tetragonal Ti2IrCu [P4/mmm] by r2SCAN meta-GGA -> Vzz(Ti) 2.83 ×10²¹ V/m², asymmetry parameter η of the Ti EFG tensor 0.76, magnitude of the Ti quadrupole coupling constant 16.9 MHz, maximum titanium nuclear quadrupole resonance (NQR) frequency 3.39 MHz, Vzz(Cu) -1.88 ×10²¹ V/m², asymmetry parameter η of the Cu EFG tensor 0.00
orthorhombic Sc2MgMo [Pmmm] by r2SCAN meta-GGA -> Vzz(Sc) 1.14 ×10²¹ V/m², asymmetry parameter η of the Sc EFG tensor 0.37, magnitude of the Sc quadrupole coupling constant 6.08 MHz, maximum scandium nuclear quadrupole resonance (NQR) frequency 1.28 MHz, Vzz(Mg) -0.69 ×10²¹ V/m², asymmetry parameter η of the Mg EFG tensor 0.29
NpHICl [R3m] by r2SCAN+rVV10 -> Vzz(H) -0.44 ×10²¹ V/m², asymmetry parameter η of the H EFG tensor 0.04, magnitude of the H quadrupole coupling constant 0.030 MHz, maximum hydrogen nuclear quadrupole resonance (NQR) frequency 0.023 MHz, Vzz(I) 8.64 ×10²¹ V/m², asymmetry parameter η of the I EFG tensor 0.02
CsNa2LiH4 [Cmcm] by r2SCAN meta-GGA -> Vzz(Cs) 8.86 ×10²¹ V/m², asymmetry parameter η of the Cs EFG tensor 0.05, magnitude of the Cs quadrupole coupling constant 0.734 MHz, maximum cesium nuclear quadrupole resonance (NQR) frequency 0.157 MHz, Vzz(Na) 0.092 ×10²¹ V/m², asymmetry parameter η of the Na EFG tensor 0.36